## atomic Cl adsorbed on α-quartz SiO2(0001) with 9.7 geminal silanols per nm², coverage 0.70 per nm²
ωB97M-V//r2SCAN+rVV10 results
remark: the same calculation in r2SCAN+rVV10 missed its lab check
energy of adsorption, negative when adsorption is favorable: -0.13 eV
adsorption energy referenced to half a gas-phase Cl$_2$ molecule: 1.12 eV

## H$_2$S on unpassivated Si(111) (2×2) with adatoms and rest atoms, coverage 0.65 per nm², intact
RPBE-D3//r2SCAN+rVV10 results
remark: the same calculation in r2SCAN+rVV10 missed its lab check; at best metastable, as a reacted form is lower in r2SCAN+rVV10
energy of adsorption, negative when adsorption is favorable: -0.32 eV

## AlMe3 adsorbed on aminated monoclinic HfO2(001), with 3.8 bridging NH2 and 3.8 bridging OH per nm², coverage 0.95 per nm², intact
rev-vdW-DF2//r2SCAN+rVV10 results
remark: not checked against measurements; counts from the monomer, though the vapour can be largely dimers; the surface is metastable, as it has a lower form
energy of adsorption, negative when adsorption is favorable: -1.30 eV

## CF$_3$COOH on a (2×2)-O overlayer at hcp hollows on Ru(0001), θ_O = 1/4 ML, coverage 0.99 per nm², intact
vdW-DF2 results
remark: not checked against measurements
energy of adsorption, negative when adsorption is favorable: -0.91 eV

## ZrCp2Cl2 adsorbed on hydroxylated α-Al2O3(0001), with 15.3 bridging OH per nm², coverage 0.73 per nm², intact
RPBE-D3//r2SCAN+rVV10 results
remark: not checked against measurements
energy of adsorption, negative when adsorption is favorable: -1.04 eV